Calculated properties

compound, system, theory, remark, quadrupole coupling C_Q of ¹⁷O [MHz]
a-InGaZnO4 model prepared by cooling at 3 K/ps, "O atom (bonded to 2 In and 2 Ga; 3.08 Å from the defect) at an O vacancy (charge 0; the missing O was bonded to 3 In; nearest metals In at 1.9 Å, In at 2.0 Å, In at 2.1 Å, Zn at 2.9 Å and Ga at 3.4 Å)", HSE06 on r2SCAN geometries, such values missed their lab check; a learned potential made the glass, -3.89